Task: estimate the PBEsol ΔSCF on r2SCAN+rVV10 geometries result for a C atom (bonded to O and Co; C-O 1.18 Å, C-Co 1.67 Å) of intact adsorbed CoCp(CO)2 on am-Al₂O₃ with a surface F concentration of 7.2 at./nm² (coverage = 0.90/nm2) (remark: not checked against measurements; one small patch, and a learned potential made the glass; the surface is metastable, as it has a lower form; a bond of the surface opens).
Answer: core-level C 1s binding-energy shift (relative to C bonded to O and Co in gaseous CoCp(CO)2) 0.60 eV

Task: estimate the RPBE ΔSCF on r2SCAN+rVV10 geometries result for a C atom (in C10H9Ru; bonded to 2 C and Ru, and to 3 Ru of the surface) of the adsorbed product of the step RuCp2 → C10H9Ru* + H* (RuCp2 dissociates at a C-H bond of a ring) on Ru(0001), with a quarter layer of O in hcp hollows (2×2) (coverage 0.99 per nm²) (remark: not checked against measurements; the product may have lower forms).
Answer: C 1s XPS chemical shift vs. C bonded to H, 2 C and Ru in RuCp2 vapor with the work function of the adsorbate-free surface added -0.58 eV

Q: What does r2SCAN ΔSCF on r2SCAN+rVV10 geometries give for a C atom (bonded to 3 H and Al; C-Al 1.99 Å; one of 2 alike) of intact adsorbed AlMe3 on α-cristobalite SiO2(101) with 4.9 single silanols per nm² (coverage 0.61 per nm²) (remark: not checked against measurements)?
A: The ΔE_B(C 1s) relative to gaseous Me3Al (reference C bound to 3 H and Al) is -0.91 eV, the C 1s core-electron binding-energy shift excluding final-state relaxation, relative to C coordinated by 3 H and Al in gas-phase AlMe₃ is -0.13 eV and the final-state (screening) part of the C 1s shift (relative to C bonded to 3 H and Al in gaseous AlMe3) is -0.78 eV.

Q: What does PBEsol ΔSCF on r2SCAN+rVV10 geometries give for a C atom (bonded to H and 2 C; one of 4 alike) of intact adsorbed MgCp2 on amorphous HfO₂ surface at a coverage of 6.7 OH per nm² (coverage = 0.84/nm2) (remark: not checked against measurements; one small patch, and a learned potential made the glass; partly dissociated, with a bond stretched by over 18%)?
A: The C 1s core-level shift (CLS) referenced to the C atom with H, 2 C and Mg neighbors in an isolated MgCp2 molecule is -2.20 eV.

Q: What does RPBE ΔSCF on r2SCAN+rVV10 geometries give for a C atom (bonded to H and 2 N) of intact adsorbed 1,2,4-triazole on clean W(110) surface (coverage = 0.88/nm2) (remark: not checked against measurements)?
A: The core-level C 1s binding-energy shift (relative to C bonded to H and 2 N in gaseous triazole, 1.32 and 1.36 Å from its heavy neighbours, after adding the adsorbate-free surface's work function) is -1.55 eV.

Q: What does HSE06 ΔSCF on r2SCAN+rVV10 geometries give for a C atom (bonded to 2 H, N and C) of intact adsorbed BuNH2 on 2×1-reconstructed Si(100) slab with both atoms of every dimer singly Cl-terminated (coverage = 0.85/nm2) (remark: not checked against measurements)?
A: The core-level C 1s binding-energy shift (relative to C bonded to 2 H, N and C in gaseous BuNH2) is 0.39 eV.

Task: estimate the PBEsol ΔSCF on r2SCAN+rVV10 geometries result for a C atom (bonded to H, 2 C and Mg, and to Ir of the surface) of intact adsorbed MgCp2 on Ir(111) with one fcc-bound O atom per four top-layer Ir atoms (2×2 periodicity) (coverage = 0.98/nm2) (remark: not checked against measurements; partly dissociated, with a bond stretched by over 18%).
Answer: core-level C 1s binding-energy shift (relative to C bonded to H, 2 C and Mg in gaseous MgCp2, after adding the adsorbate-free surface's work function) -0.25 eV

Task: estimate the PBEsol ΔSCF on r2SCAN+rVV10 geometries result for a C atom (in C4H10AlO; bonded to 3 H and C; one of 2 alike) of reacted AlMe2(OiPr) (split into C4H10AlO (on Mo and O) and CH3 (on Mo)) on Mo(110)-(2×1) with 0.5 ML of O in threefold hollow sites (coverage = 0.89/nm2) (remark: not checked against measurements; other products may be lower; the hole is probably overscreened in this small cell).
Answer: core-level C 1s binding-energy shift (relative to C bonded to 3 H and C in gaseous AlMe2(OiPr), after adding the adsorbate-free surface's work function) -0.05 eV